Computed values

We ran r²SCAN on monoclinic Cs2H4AsPO8 (Pm) and found that its calculated band-gap energy is 5.11 eV.